First-principles data

We ran optB88-vdW//rev-vdW-DF2 on Ni(cyclo[CCHCHCHCH]) adsorbed on Al/Ni-terminated NiAl(110) (remark: the same calculation in rev-vdW-DF2 missed its lab check) and found that its formation energy E_f with respect to solid nickel and gaseous CH4 and H2 is 6.27 eV.
We ran r2SCAN-D4/SMD//B3LYP-D4 on the Si(OH)3-NH2 + H2O reaction in aqueous solution (Si–N cleavage, silicon nitride cluster model) (neat H₂O, associative path, 3 added explicit H₂O) (remark: this method missed its lab check; the change with temperature is unreliable; ωB97M-V's Si-N barriers are far below those from measured etch rates) and found that its base-10 logarithm of the per-bond Eyring rate (s⁻¹) in neat water at 80 °C is 6.1 and its base-10 logarithm of the per-bond Eyring rate (s⁻¹) in neat water at 160 °C is 5.7.
When an ordered monolayer of the sulfonic acid C12H26O3S (R-SO3H → RSO3* + ½ H2, R = dodecyl) on bare Mo(110) is calculated with optB88-vdW on rev-vdW-DF2 geometries (remark: this kind of calculation missed its lab check), the surface density that minimises the energy per adsorbed molecule (3.58, 4.09 and 4.77 compared) is 4.77 molecules/nm².
We ran r2SCAN+rVV10 on a freestanding nanosheet of polar Pmn2_1-phase HfO2 with (101) faces and 2 cation layers (planes indexed in a 3.4 Å × 5.1 Å × 3.8 Å cell, no surface passivation, +/− faces refer to the polarization as cleaved) (remark: this method missed its lab check; the film left that phase as it relaxed, and what it became depends on the search) and found that its cation layer 1–2 spacing change vs. bulk (layer 1 at the positive polar face) is 8.3 %.
We ran r²SCAN on (22-41)[1-100] STGB in hcp Re (remark: a lower structure may exist) and found that its distance from the centre of the largest interstitial void to the nearest atomic nucleus is 2.03 Å.
We ran PBE0-D3(BJ)//ωB97X-D3(BJ) on the electron-induced loss of a singly charged hydrogen cation from gas-phase TiH3Cl leaving neutral TiH2Cl and 2 free electrons (remark: not checked against measurements) and found that its thermodynamic energy threshold E_thr at 0 K is 15.80 eV.
We ran a collision-limit estimate on ωB97M-V//PBE0-D3(BJ) on the gas-phase reaction Cr(PF3)6 → Cr(PF3)5 + PF3 (remark: not checked against measurements) and found that its log10 of the upper-bound first-order rate constant (s⁻¹) in the high-pressure limit at 200 °C is 0.9, its log10 of the upper-bound first-order rate constant (s⁻¹) in the high-pressure limit at 300 °C is 4.6 and its log10 of the upper-bound first-order rate constant (s⁻¹) in the high-pressure limit at 400 °C is 7.1.
When the reaction TiF* → Ti* + F* on Si-terminated C54-TiSi2(111) precovered with 8.8 Si per nm² (1.36 nm² cell) is calculated with rev-vdW-DF2 (remark: this method puts whole depositions too far uphill), the reaction energy with each species adsorbed separately is 0.71 eV.
We ran ωB97M(2) with measured sublimation enthalpies and rev-vdW-DF2's formation energy of the solid on the reaction 2 Ni(dmap)2(g) + 2 SiHCl3(g) → Ni2Si(s) + 4 CH3N(CH3)CH2C(CH3)O(g) + SiCl4(g) + 2 H2(g) + 2 HCl(g) (dmap: 1-dimethylamino-2-propoxide) (remark: the same calculation in ωB97M-V missed its lab check) and found that its reaction enthalpy at 298 K is 3.10 eV.
When a Si atom (bonded to 3 C at 2.00 to 2.02 Å; 0.0 Å from the defect's centre; 0.5 Å into the 4H-SiC from the interface at the Si face (0001) of 4H-SiC) at a Si dangling bond (backed by three C) (charge -1; 0.5 Å into the 4H-SiC from the interface at the Si face (0001) of 4H-SiC) in a stack of nitrided SiO2 on the polar faces of 4H-SiC is calculated with PBEsol ΔSCF on HSE06 geometries (remark: atoms' shifts narrowly missed their lab check; one small model of the interface; the frozen core made Si's shifts 12% too large in test molecules), the ΔBE(Si 2p) vs. the interior average of defect-free 4H-SiC is -1.90 eV, the initial-state contribution to the Si 2p core-level shift relative to the mean line position inside defect-free 4H-SiC is -1.82 eV and the Si 2p binding energy shift due to final-state effects, relative to the average inside the 4H-SiC with the defect absent is -0.08 eV.
We ran CCSD(T)//ωB97X-D3(BJ) on the gas-phase dissociative electron attachment e⁻ + C2Cl4 → CCl2CCl⁻ + Cl (parent molecule: tetrachloroethylene) (remark: not checked against measurements) and found that its thermodynamic energy threshold E_thr at 0 K is 1.15 eV.
When an intermediate of the gas-phase oxidative addition Rh(MeCp) + H2 → RhH2(MeCp) (triplet electronic state, with both the bonds the reaction breaks and those it forms) is calculated with ωB97M-V//ωB97X-D3(BJ) (remark: not checked against measurements), the H(298 K) − ΣH(free reactants, 298 K) is -70.3 kJ mol⁻¹.
We ran ωB97M-V//ωB97X-D3(BJ) on the gas-phase dissociation AlH(OMe)⁺ → AlH⁺ + OCH3 (remark: not checked against measurements) and found that its energy change on dissociation at 0 K is 4.73 eV.
We ran LAK on r2SCAN geometries on a Ga atom (bonded to 4 O; 3.95 Å from the defect) at an O vacancy holding two H (charge +2; as one H on metal and a hydroxyl; the missing O was bonded to 2 In and 1 Ga; nearest metals Ga at 1.9 Å, In at 2.0 Å, In at 2.3 Å, Ga at 3.3 Å and Zn at 3.6 Å) in a-InGaZnO4 (cooling rate 3 K/ps) (remark: such values missed their lab check; a learned potential made the glass) and found that its NQCC C_Q for Ga-71 is -13.5 MHz.
When the first transition state in the aqueous cleavage of the Sn-O bond of Sn(OH)3-OSn(OH)3 (a cluster model of SnO2) by F⁻ (6 further explicit waters, etchant at 1 mol/L, a path on which the metal first binds the new group; at this point: Sn-F forms and H transfer) is calculated with ωB97M-V/SMD//B3LYP-D4, the Wiberg bond index of the Sn–O bond to the leaving group is 0.45, the IAO charge on the central Sn atom is 1.97 e, the leaving-oxygen IAO charge is -0.86 e and the Sn-F WBO (bond being formed) is 0.07.
When a Hf atom (in C6H19HfN4; bonded to 3 N, and to 2 O of the surface) of the adsorbed product of the step O-Hf(NEtMe)3* + N2H4 → O-Hf(NEtMe)2(NHNH2)* + HNEtMe (earlier: Hf(NEtMe)4 binds at O-H and loses NEtMe as HNEtMe) on α-cristobalite SiO2(101) with 4.9 single silanols per nm² (coverage 0.61 per nm²) is calculated with HSE06 ΔSCF on r2SCAN+rVV10 geometries (remark: its lab check passed, but had no case like this; its calibration, in a metal, may not carry over; the product may have lower forms; less sure for a transition metal in a compound), the Hf 4f7/2 binding energy (referenced to the vacuum level of the adsorbate-free surface, calibrated to one measured line) is 21.16 eV.
When an O atom (in ClMoO2; bonded to Mo, and to Y of the surface; one of 2 alike) of the adsorbed product of the step O-H* + MoO2Cl2 → O-MoO2Cl* + HCl on hydroxylated cubic bixbyite Y2O3(111) (3.1 bridging OH/nm²) (adsorption density 0.52 nm⁻²) is calculated with PBEsol ΔSCF on r2SCAN+rVV10 geometries (remark: its lab check passed, but had no case like this; the product may have lower forms; less sure, as electrons probably drifted into a level that the hole pulls down), the O 1s binding energy (referenced to the vacuum level of the adsorbate-free surface, calibrated to one measured line) is 535.79 eV and the O 1s core-level shift with respect to the substrate line is 2.64 eV.
We ran RPBE//rev-vdW-DF2 on loss of one H atom from adsorbed C2H6 to the surface, forming C2H5* and H*, on Si-terminated CoSi2(111) (remark: not checked against measurements) and found that its reaction energy with each species adsorbed separately is 0.18 eV.
We ran rev-vdW-DF2 on C2 bound to the Si-terminated (210) face of HfSi (unit cell with b < c < a) and found that its shortest C-Si distance (adsorbate C, surface Si) is 2.04 Å, its shortest C-Hf distance (adsorbate C, surface Hf) is 2.18 Å and its carbon–carbon bond length in the adsorbate is 1.33 Å.
When MoCl5 adsorbed on a full inhibitor layer of butanethiol (bound by BuSH + OH* → C4H9S* + H2O; 4.1 per nm²), less one molecule per cell, on amorphous WO3 with an OH density of 4.1 nm⁻², as a model of native W oxide (10 Pa gas pressure, 1.46 nm² cell) is calculated with transition-state theory on r2SCAN+rVV10 (remark: not checked against measurements; one patch of a glass that a learned potential made; with estimated vibrations), the base-10 logarithm of the equilibrium fractional coverage of the intact adsorbate at 400 °C, without reactions is -3.9.
When m-phase HfO2 (P21/c) with a carbon content of 3.12% of all cations (zero pressure, one Hf31CO64 SQS) is calculated with HSE06 on r2SCAN+rVV10 geometries (remark: not checked against measurements), the highest occupied level relative to that of the polar Pca2_1 phase, aligned at the anions is 0.00 eV and the CBO with respect to the polar Pca21 phase, aligned at the anions is 0.07 eV.
We ran r2SCAN-D4//PBE0-D3(BJ) on the gas-phase reaction In(OtBu)3 + NH3 → In(NH2)(OtBu)2 + tBuOH (remark: not checked against measurements) and found that its enthalpy of reaction at 298 K is 31.9 kJ mol⁻¹.
We ran r2SCAN-D4/SMD//B3LYP-D4 with 12 explicit outer waters on the reaction of [NbO(OH)4(H2O)]⁻ with C2H4O2 in water to give [NbO(C2H3O2)(OH)3(H2O)]⁻ and H2O (ligand, in any protonation state: acetate) (remark: not checked against measurements, and ωB97M-V/SMD's mean absolute error on binding constants is 1.8 log units) and found that its log K at 25 °C is 3.8.
We ran r²SCAN on an O atom (bonded to 1 In and 2 Ga; 3.36 Å from the defect) at an O vacancy holding one H (charge -1; as H on metal; the missing O was bonded to 1 In and 2 Ga; nearest metals Ga at 1.8 Å, In at 2.1 Å, Ga at 2.7 Å, In at 3.2 Å and Zn at 3.3 Å) in amorphous In-Ga-Zn-O (In:Ga:Zn = 2:1:1) (remark: such values missed their lab check; a learned potential made the glass; it may ionize in a larger cell; metals trap two of the electrons, and in HSE06 such forms are almost never as stable as charge +1; includes a lasting rearrangement of the glass) and found that its ¹⁷O QCC (C_Q) is 4.90 MHz and its asymmetry parameter η of the electric field gradient tensor is 0.26.